orthorhombic Si3Sn in #59 by r2SCAN+rVV10 => computed bandgap 0.44 eV
In2SeS in P63mc, sheet, 2 layers by LDA => computed bandgap 1.05 eV
orthorhombic BaCrO4 (100) surface in #62, film 4.5 angstroms in thickness by HSEsol => computed bandgap 4.54 eV; vs observed: bulk BaCrO4 (Pnma): band gap = 2.6 eV
hexagonal AlNV2 (11-20) surface in #194, film 7.1 angstroms in thickness by HSE06 => computed bandgap 0.00 eV
CdS in R3m by HSE06 => computed bandgap 2.13 eV; vs observed: CdS (phase not stated): band gap = 2.42 eV (direct, bulk)
tetragonal B2C2Sr in #140 by HSE06 => computed bandgap 0.87 eV
Hf3Pt2Ag3 in P-62m by HSE06 => computed bandgap 0.00 eV
trigonal BaIO6Rh (11-20) surface in #149, film 10.5 angstroms in thickness by LDA => computed bandgap 0.61 eV
InRh2Ta2, (001) slab, approximately 8 Å thick, indexed in the unit cell of the ordered structure by r2SCAN => computed bandgap 0.00 eV
monoclinic HfMoN6Ti4 (100) surface in #12, film 4.5 angstroms in thickness by r2SCAN => computed bandgap 0.00 eV
monoclinic Nb5Ni9Ti in #8 by r2SCAN => computed bandgap 0.00 eV
tetragonal Ag2Al (100) surface in #129, film 5.7 angstroms in thickness by r2SCAN => computed bandgap 0.00 eV
trigonal CSe2TaV in #156, isolated sheet, 1L nanosheet by MS-PBEl => computed bandgap 0.00 eV
orthorhombic I5K3Na2 (010) surface in #71, film 10.3 angstroms in thickness by HSE06 => computed bandgap 4.79 eV
rhombohedral CoPd2Sc4Zn in #166 by HSE06 => computed bandgap 0.00 eV
monoclinic Br3IO3W2 in #8 by rev-vdW-DF2 => computed bandgap 0.00 eV
CdSe, (10-10) slab, ~11 Å thick, outermost Se replaced by Te by HSE06@PBE => computed bandgap 1.46 eV
tetragonal CuTaTi (100) surface in #129, film 9.5 angstroms in thickness by HSEsol => computed bandgap 0.00 eV
orthorhombic Co6Mn5Si (001) surface in #71, film 5.9 angstroms in thickness by HSE06 => computed bandgap 0.00 eV
Al2Au, (311) slab, ~13 Å thick, outermost Al replaced by Sn by r2SCAN => computed bandgap 0.00 eV
tetragonal SbSiV (100) surface in #129, film 8.8 angstroms in thickness by HSE06 => computed bandgap 0.00 eV
Pd4Cu in I4/mmm, (110) surface, 3.9 Å film by HSE06 => computed bandgap 0.00 eV
rhombohedral In4PSb3 (11-20) surface in #160, film 6.7 angstroms in thickness by r2SCAN => computed bandgap 0.57 eV
tetragonal InP (100) surface in #136, film 7.2 angstroms in thickness by HSE12s => computed bandgap 1.94 eV; vs observed: bulk InP (phase not stated): band gap = 1.35 eV (direct, approximate)
monoclinic AuCsSe3 in #15 by HISS+SOC => computed bandgap 2.49 eV
monoclinic BiIn3Se6 (010) surface in #11, film 8.3 angstroms in thickness by HSE06 => computed bandgap 2.43 eV
EuPd3, (111) film, about 7 Å thick, with Sc for the outermost Eu by HSE06 => computed bandgap 0.00 eV
monoclinic Ga2In2S3Se in #8, isolated sheet, thickness of 2 layers by SCAN => computed bandgap 1.85 eV
monoclinic Ga4S3Te3 in #8 by r2SCAN+D3(BJ)+SOC => computed bandgap 0.00 eV
monoclinic K2PbSeTe (010) surface in #11, film 13.5 angstroms in thickness by PBEsol+D3(BJ) => computed bandgap 1.35 eV
triclinic As2BaSe6Te2 (110) surface in #2, film 13.0 angstroms in thickness by r2SCAN => computed bandgap 1.06 eV
Sc3Pt2Ga3 in P-62m by HSE12 => computed bandgap 0.00 eV